Simulation summary

Task: estimate the r2SCAN+rVV10+SOC result for a ZnZr5(110) slab (No. 123) (slab thickness = 8.9 Å).
Answer: work function 4.07 eV

Q: What does r²SCAN give for a Zn2SrK2S4(010) slab (No. 12) (slab thickness = 4.0 Å)?
A: The electron affinity is 1.70 eV.

Q: What does GGA-PBEsol give for Sn2Zn2P3As (No. 5)?
A: The formation energy is -0.18 eV/atom.

Task: estimate the OFR2 result for a neutral O interstitial in Sn2Ge3 (Cm) (30-atom cell).
Answer: density of states within about 0.4 eV of the Fermi level 0.081 states/eV per atom